First-principles data

MnHg₃ (P4/mmm) | DFT (PBE) | formation energy: 0.27 eV/atom
ordered PbS₀.₅Se₀.₅ (R3̄m) | MS2 (remark: doubtful: it includes the strain energy of another functional's geometry) | formation energy: -0.53 eV/atom
SrCa₂MgGe₂ (Pmn2₁) | DFT (r2SCAN) (remark: doubtful: it includes the strain energy of another functional's geometry) | formation energy: -0.57 eV/atom
ZnCl2 (C2/m) | rev-vdW-DF2 | formation energy: -1.24 eV/atom; vs lab value: ZnCl2 (phase not stated): formation enthalpy = -1.4339 eV/atom (298.15 K)
SrCaHfNbO₆ (F4̄3m) | DFT (r2SCAN) | formation energy: -3.33 eV/atom
BaMnGe2O7 (Cmcm) | PBE+U | formation energy: -2.17 eV/atom
Cs₂PbGeCl₆ (Fm3̄m) | DFT (r2SCAN) | formation energy: -1.64 eV/atom
CdHg₂SeTe₂ (P3m1) | DFT (r2SCAN) | formation energy: -0.35 eV/atom
ordered Mg₀.₆Zn₀.₄O (I4/mmm) | TPSS (remark: doubtful: it includes the strain energy of another functional's geometry) | formation energy: -2.25 eV/atom
CaSrSn₂O₆ (I4̄2m) | PBE+D3 (remark: doubtful: it includes the strain energy of another functional's geometry) | formation energy: -2.16 eV/atom
Pb₂LaVO₆ (Pmm2) | DFT (PBE) | formation energy: -2.02 eV/atom
ordered WS₀.₅Se₁.₅ (P3̄m1), P3̄m1 configuration, 20% heteroatomic pairs | rev-vdW-DF2 | formation energy: -0.65 eV/atom
Ni5AgSn2 (Amm2) | PET-OMat-S (machine-learned potential) | formation energy: -0.07 eV/atom
Pb₂ScTaO₆ (lead scandium tantalum oxide) (P4/mmm) | DFT (LDA) | formation energy: -2.68 eV/atom
α′-NaV₂O₅ | DFT (r2SCAN) (remark: doubtful: it includes the strain energy of another functional's geometry) | formation energy: -2.57 eV/atom
chalcopyrite copper thiogallate (I4̄2d) | DFT (LDA) | formation energy: -0.74 eV/atom